First-principles data

When V(Hf) (q = 0) in MgZn2-type Al₂Hf (36-site supercell, μ_Hf at the Hf-rich limit) is calculated with LDA (remark: doubtful: it includes the strain energy of another functional's geometry), the formation energy is 3.03 eV.
We ran vdW-DF-cx on the (010) surface of PtPdGeSi (Pmc21) (6.2 Å film) and found that its work function is 4.75 eV.